Computed values

hybrid DFT (HSE06) predicts that Ca on Ta's site in B-Ta2O5 [C2/c] (remark: a further charge may be stable) has a highest stable charge of 0.00 e and a lowest stable charge of -3 e.
LAK gives perovskite CaNiH3 (at the r2SCAN equilibrium geometry) a product ρλ of resistivity and mean free path (constant mean free path) of 13.4 ×10⁻¹⁶ Ω m².
ωB97M-V//r2SCAN+rVV10 predicts that CF2 adsorption complex on hydroxylated rutile SnO2(110) (4.7 terminal OH/nm², 4.7 bridging OH/nm²) (coverage 0.78 per nm², reacted: CHOF2 (with OH from the surface, on Sn)) (remark: not checked against measurements; depends on the slab's thickness; other products may be lower) has a reactive adsorption energy from the gas (negative if exothermic) of -1.89 eV.
LAK on r2SCAN geometries predicts that a Ga atom (bonded to 4 O; 3.30 Å from the defect) at an O vacancy holding one H (charge +1; as H on metal; the missing O was bonded to 2 Ga and 1 Zn; nearest metals Ga at 1.9 Å, Ga at 2.0 Å, Ga at 3.2 Å, Ga at 3.3 Å and Zn at 3.5 Å) in amorphous Ga-Zn oxide (Ga:Zn = 5:1) (remark: such values missed their lab check; a learned potential made the glass) has a quadrupole coupling C_Q of ⁷¹Ga of -16.5 MHz.